SiH<sub>2</sub>I<sub>2</sub>* dissociation into SiH<sub>2</sub>I* and I* on Si-terminated Mo<sub>3</sub>Si(110) with 8.9 preadsorbed Cl atoms per nm², in-plane cell area 1.35 nm² | r2SCAN+rVV10//rev-vdW-DF2 (remark: the same calculation in rev-vdW-DF2 missed its lab check on clean surfaces' barriers; it may split as it lands; the layer rearranges into a higher form than its reference, and a lower one may exist) | forward activation barrier from the adsorbed reactant 3.19 eV
gaseous Al(iBu)Cl2, name: dichloro(isobutyl)aluminium | binary-encounter-Bethe (BEB) theory on G0W0 levels//ωB97X-D3(BJ) (remark: not checked against measurements) | electron impact energy at maximum σ<sub>ion</sub> 70 eV
amorphous Al<sub>2</sub>SiO<sub>5</sub> network, reaction Al-O + HCl → Al-Cl + H-O of one molecule with one Al-O bond, one representative scissile bond (1.75 Å), attacked Al centre bound to 4 O, leaving-group O bound to 1 Si and 2 Al at 116° and 150° to the scissile bond | r2SCAN+rVV10 (remark: a learned potential made the glass; the attacked bond doesn't fully break; a higher saddle may lie on the way) | ZPE correction to the TS energy (relative to the gas-phase molecule and the empty glass) 0.05 eV
amorphous Ga-Zn-O with Ga:Zn = 5:1, O atom (bonded to 3 Ga; to 2 Ga without the defect; 3.09 Å from the defect) at an O vacancy with one H 2.0 Å away (charge -1; as H on metal; the missing O was bonded to 3 Ga; the metals nearest to the vacant site are Ga at 1.2 Å, Ga at 1.5 Å, Ga at 2.9 Å, Ga at 3.3 Å and Ga at 3.5 Å) | r²SCAN (remark: such values missed their lab check; a learned potential made the glass; metals trap two of the electrons; includes a lasting rearrangement of the glass) | ¹⁷O quadrupole coupling constant (C_Q) 6.08 MHz | asymmetry parameter of the nuclear quadrupole interaction 0.43